DFT results

At the r2SCAN meta-GGA level, the (110) face of RuIr$_{5}$ (P4/mmm) (7.6 Å thick layer) shows an average nearest-neighbour interatomic distance of 2.610 Å, a film thickness t from the outermost nuclear positions of 5.602 Å and a shortest interatomic distance of 2.572 Å.
At the HSE06 hybrid DFT level, the (11$\bar{2}$0) face of BaAgP (P6$_{3}$/mmc) (4.4 Å thick layer) shows an average nearest-neighbour interatomic distance of 2.710 Å, a film thickness t from the outermost nuclear positions of 2.221 Å and a shortest interatomic distance of 2.437 Å.
According to HSE06 hybrid DFT, the (100) face of BaYNO (Pca2$_{1}$) (7.1 Å thick layer) has an average nearest-neighbour interatomic distance of 2.253 Å, a film thickness t from the outermost nuclear positions of 5.014 Å and a shortest interatomic distance of 2.115 Å.
According to DFT (PBEsol), the (11$\bar{2}$0) face of Rh$_{2}$Co$_{3}$Ni (P3m1) (5.1 Å thick layer) has an average nearest-neighbour interatomic distance of 2.385 Å, a film thickness t from the outermost nuclear positions of 3.969 Å and a shortest interatomic distance of 2.324 Å.